formula & system & theory & remark & result \\
\hline
clean (111) facet of Cu & reaction [C6H6N]* + HfCp2Cl2 → Cl* + [C6H6N]Hf(C5H5)2Cl (HfCp2Cl2 = dichlorobis(cyclopentadienyl)hafnium) at a full inhibitor layer of aniline (bound by aniline → C6H6N* + ½ H2; 5.4 per nm²), A = 1.48 nm², P = 10 Pa & transition-state theory on r2SCAN+rVV10 & not checked against measurements; a surface atom is drawn up, over an unknown barrier; with estimated vibrations & Arrhenius activation energy for desorption of the gaseous product at 250 °C 1.14 eV; lg(A/s⁻¹), desorption of the gaseous product, T = 250 °C 18.7; log10[k$_{des}$(product) (s⁻¹)] at 250 °C 7.7 \\
clean Si-Co-Si trilayer-terminated CoSi$_2$(111) & Cl atom (bonded to Hf; one of 2 alike) of intact adsorbed HfCl4, surface concentration Γ = 0.91 nm⁻² & RPBE ΔSCF on r2SCAN+rVV10 geometries & not checked against measurements; at best metastable, as a reacted form is lower & Cl 2p3/2 binding energy plus the adsorbate-free surface's work function minus the 2p3/2 binding energy of Cl bonded to Hf in gaseous HfCl$_4$ -2.66 eV \\